Computed values

formula & symmetry & system & theory & remark & result & experiment \\
\hline
gas-phase reaction Ru(C6H6) + Si(OH)(NH2)3 → RuH(OSi(NH2)3)(C6H6) & - & second reactant: a molecular model of a silanol on nitride; surface modeled: silicon nitride & ωB97M-V//ωB97X-D3(BJ) (ωB97X-V for some structures) & another of the model's groups binds in the highest saddle, which may lie too low & singlet-path transmission coefficient κ (Eckart tunneling, highest TS, 100 °C) 1; singlet-path transmission coefficient κ (Eckart tunneling, highest TS, 200 °C) 1; singlet-path transmission coefficient κ (Eckart tunneling, highest TS, 300 °C) 1; singlet-path transmission coefficient κ (Eckart tunneling, highest TS, 400 °C) 1 & - \\
wurtzite ZnO with Ca on 8.33% of the cation sites & - & (0001) film at -3% biaxial strain, one quasi-random Zn44Ca4O48 cell & r²SCAN+rVV10 & - & mean Zn charge state from Bader partitioning, positive for electron loss 1.28 e; mean Ca charge state from Bader partitioning, positive for electron loss 1.53 e; mean O charge state from Bader partitioning, positive for electron loss -1.30 e & - \\
a-HfO2 slab with 6.7 surface OH per nm² & - & reaction O-H* + Hf(NEtMe)4 → O-Hf(NEtMe)3* + HNEtMe (Hf(NEtMe)4 = tetrakis(ethylmethylamido)hafnium) at a full inhibitor layer of aniline (bound by aniline + OH* → C6H6N* + H2O; 4.2 per nm²), slab cell with a surface area of 1.19 nm² & rev-vdW-DF2//r²SCAN+rVV10 & not checked against measurements; a surface atom is drawn up, over an unknown barrier; one patch of a glass that a learned potential made & reaction energy from the separated reactants to the adsorbed products 0.24 eV; E(separated products) − E(separated reactants) 0.48 eV & - \\
gaseous NiF(dmamp) & - & name: (1-dimethylamino-2-methyl-2-propoxo)fluoronickel & ωB97M-V without VV10//ωB97X-D3(BJ) & - & dipole moment μ 4.83 D & - \\
initially bare Ge(100), with buckled dimers (p(2×2)), after adsorbing 1.6 Cl per nm² & - & 1.28 nm² cell & r²SCAN+rVV10 & - & number of severed backbonds in the slab cell 0.0 & - \\
gaseous ZnMe2(SMe2) & - & name: (dimethyl sulfide)dimethylzinc & ωB97X-D3(BJ) & - & zero-point vibrational energy 4.041 eV & - \\
aqueous species RuF5(H2O)⁻ & - & octahedral structure, 2S + 1 = 3 & ωB97M-V/SMD//B3LYP-D4 with no outer waters & - & HOMO energy level (E_HOMO) -9.724 eV; LUMO energy (may be a diffuse state) -1.337 eV; implicit solvation energy -311.1 kJ mol⁻¹; dipole moment relative to the centre of mass 9.78 D & - \\
LaNiSi & I4_1md & r2SCAN-relaxed structure & r²SCAN + Boltzmann transport with a constant relaxation time & this method missed its lab check on Hall coefficients for a constant mean free path; a component's sign depends on the scattering that is assumed & low-field Hall coefficient R0 for H ∥ a at T = 295 K 4.93 ×10⁻¹⁰ m³/C; ordinary weak-field Hall coefficient at 295 K with the field along the c axis (negative for electron-like carriers) 0.055 ×10⁻¹⁰ m³/C; orientationally averaged weak-field ordinary Hall coefficient at 295 K 3.31 ×10⁻¹⁰ m³/C & - \\
attack of NH3(aq) that breaks the Si–N bond of Si(NH2)2F-NHSiH3 (a cluster representing silicon nitride) & - & associative pathway, 3 additional explicit waters, etchant concentration 1 mol/L & r²SCAN-D4/SMD//B3LYP-D4 & this method missed its lab check; the change with temperature is unreliable; probably overstates the barrier, as another protonated group would leave first; ωB97M-V's Si-N barriers are far below those from measured etch rates & log10 k (Eyring, per bond, k in s⁻¹, 80 °C, 1 M etchant) -0.9 & - \\
SiBr2Cl2 adsorbed on Si-terminated C49-TiSi2(021) (axes a < c < b) & - & - & rev-vdW-DF2 & - & ΔE_ZPE upon adsorption 0.02 eV; net charge of the adsorbed species by Bader analysis -0.04 e; ΔWF on adsorption, 1.36 nm² per adsorbate -0.04 eV; top harmonic vibrational frequency of the adsorbed species 579 cm⁻¹ & - \\
molybdenum disilicide (MoSi2) & I4/mmm & (112) surface plane, outer planes as cut: Mo/Si/Si/Mo at depths of 0.0/0.6/1.3/2.0 Å, axes: 3.2 × 3.2 × 7.9 Å & rev-vdW-DF2 & not checked against measurements & electron work function 3.82 eV & MoSi2 (I4/mmm): work function 4.73 eV \\
hydrogenated amorphous silicon-carbon alloy (a-SiC:H) with 42 at.% H (model composition Si40C44H60) & - & reaction Si-H + H2O → Si-OH + H2 of one molecule with one Si-H bond, scissile bond 1.49 Å, one site picked for a low-lying TS, Si reaction center bound to H (1.49 Å), C (1.86 Å), C (1.90 Å) and C (1.92 Å), departing H bound to 1 Si & r²SCAN+rVV10 & this method missed its lab check on reaction energies; the glass is a bond-switching model & G(products) − G(reactants) at 25 °C with the by-product in the gas phase and each gas at 1 bar -1.04 eV; G(products) − G(reactants) at 400 °C with the by-product in the gas phase and each gas at 1 bar -0.94 eV; G(products) − G(reactants) at 900 °C with the by-product in the gas phase and each gas at 1 bar -0.86 eV & - \\
gaseous BCl & - & name: boron monochloride & CCSD(T)//ωB97X-D3(BJ) & not checked against measurements; more diffuse functions might bind the anion more; the ion is at best metastable & EA (adiabatic) -0.13 eV; anion vertical detachment energy 0.08 eV & - \\
gaseous TeHCl & - & name: chlorohydridotellurium & ωB97X-D3(BJ) & - & d(Te–H) 1.652 Å; d(Te–Cl) 2.324 Å; Cl–Te–H interatomic angle 94 degrees & - \\
gas-phase reaction P(SiH3)3 → P(SiH3)2 + SiH3 & - & - & PBE0-D3(BJ) & - & R(P-Si_LG) in the reactant, LG = leaving group 2.247 Å; total Wiberg-Mayer bond order to the leaving ligand 0.99; reciprocal of the compliance constant of the bond that breaks 188 N/m; total Bader charge of the departing ligand in the reactant complex 0.56 e; De (frozen fragment geometries) 315 kJ mol⁻¹ & - \\
4-atom Cu nanocluster on the (100) face of Si0.5Ge0.5 (2×1 reconstruction, each dimer atom bearing one hydrogen atom) & - & most favorable adsorption geometry found, cluster unreacted with the surface & GGA-PBEsol & the same calculation in r2SCAN+rVV10 missed its lab check; rests on an intact structure that is metastable against reacting with the surface; the flat form isn't level & formation energy per atom with respect to bulk metal 1.21 eV; average energy per atom needed to remove all atoms of the cluster from the surface to vacuum as free atoms 2.87 eV; energy required to break up into separate 2- and 2-atom clusters on the surface 0.76 eV & - \\
Ru(0001), with a full layer of H in fcc hollows versus amorphous SiO2 with 4.1 OH per nm² & - & initial uptake of HfCl4 with no inhibitor, gas-phase precursor at a pressure of 10 Pa & transition-state theory on rev-vdW-DF2//r²SCAN+rVV10 (no better than guessing on published processes) & this method missed its lab check on sticking probabilities; first steps on ideal surfaces, not a film's selectivity; one patch of a glass that a learned potential made; the limits are for a further step that takes 1 s or no time; the slab has a lower form; this approach missed its lab check on selectivity & lower limit of log10 of the uptake rate on H-covered Ru over that on SiO2 (150 °C) -18.1; lower limit of log10 of the uptake rate on H-covered Ru over that on SiO2 (250 °C) -17.4; lower limit of log10 of the uptake rate on H-covered Ru over that on SiO2 (350 °C) -16.7; upper limit of log10 of the uptake rate on H-covered Ru over that on SiO2 (150 °C) -13.4; upper limit of log10 of the uptake rate on H-covered Ru over that on SiO2 (250 °C) -11.3; upper limit of log10 of the uptake rate on H-covered Ru over that on SiO2 (350 °C) -9.5 & - \\
bare (10-10) face of AlN & - & C atom (bonded to 3 H and C) of intact adsorbed EtOH, coverage = 1.08/nm2 & r²SCAN+rVV10 & at best metastable, as a reacted form is lower & shortest C-H bond distance 1.09 Å; d_max(C–H) 1.10 Å; bonded C–C distance 1.51 Å; Δz above the uppermost heavy atom of the adsorbate-free surface 2.9 Å & - \\
dried amorphous SiO2 substrate with exposed, strained silicon sites and 1.4 × 10¹⁴ free OH groups per cm² & - & N atom (in C6H16NSi; bonded to 2 C and Si) of reacted SiH3(NiPr2) (split into C6H16NSi (on O) and H (on Si)), coverage = 0.69/nm2 & r²SCAN on r²SCAN+rVV10 geometries & one small patch, and a learned potential made the glass; the surface is metastable, as it has a lower form; other products may be lower & ground-state partial charge on N from Bader analysis -1.56 e; Bader charge of N with the core hole (hole charge included) -1.35 e; Bader electron gain ΔN of the adsorbate in response to core ionization (overestimates the transferred charge) 0.09 & - \\
clean W(110) & - & reaction Hf(NMe2)4 → C8H23HfN4* + H* (by C-H scission; Hf(NMe2)4 = tetrakis(dimethylamido)hafnium) at a full inhibitor layer of benzaldehyde (bound by benzaldehyde → C7H5O* + ½ H2; 2.0 per nm²), less one molecule per cell,, surface cell area 1.48 nm², p = 10 Pa & transition-state theory on r²SCAN+rVV10 & not checked against measurements; with estimated vibrations & base-10 logarithm of the per-site net rate in s⁻¹ at 150 °C, assuming no competing reactions 4.0; base-10 logarithm of the per-site net rate in s⁻¹ at 250 °C, assuming no competing reactions 4.1; base-10 logarithm of the per-site net rate in s⁻¹ at 350 °C, assuming no competing reactions 4.0 & - \\
solid Ti(C6H7N2)2(NMe2)2 (C6H7N2 has SMILES CN=c1cccc[n-]1) & - & molecular crystal, space group Fdd2, 2 formula units per primitive cell & PBE0-D4//rev-vdW-DF2 & the same calculation in rev-vdW-DF2 missed its lab check on differences between like compounds & ΔE_sub (static, no vibrations) 108.4 kJ mol⁻¹; ΔH_sub(298 K) estimated as ΔE_static − 2RT 103.4 kJ mol⁻¹; static sublimation energy (D4 dispersion term only) 130.8 kJ mol⁻¹ & - \\
clean Mo(110) & - & reaction Mo(C6H6)2 → C12H11Mo* + H* (by C-H scission) at a full inhibitor layer of acetic acid (bound by AcOH → C2H3O* + O* + ½ H2; 3.9 per nm²), less one molecule per cell,, surface cell area 1.54 nm², p = 10 Pa & transition-state theory on optB88-vdW//r²SCAN+rVV10 & not checked against measurements; a spectator ligand has slipped on or left its metal; a structure isn't fully relaxed; an unconfirmed saddle; the inhibitors move aside, over an unknown barrier; with estimated vibrations & log10 of the reactive sticking coefficient at 250 °C 0.0 & - \\
fcc Ir(100) with 7.6 nm⁻² of F, randomly deposited and then annealed & - & averaged over 2 configurations, surface cell area 118 Å² & r²SCAN + Boltzmann transport & this method missed its lab check & fraction of drift momentum lost in surface scattering, 1 - p (0 if specular) 0.809; thickness-normalised excess resistivity Δρ·d for one surface of a thick film 6.00 μΩ cm nm & - \\
silicon carbide (SiC) & P6_3mc & single-layer Shockley stacking fault, (3,1) in Zhdanov's notation, in the (0001) plane, 4H stacking, Zhdanov indices ordered towards the Si face, ε⊥ = −3%, negative for compression, with work against the corresponding constant stress counted & LDA on r²SCAN geometries & not checked against measurements & planar fault energy 21.4 mJ/m² & - \\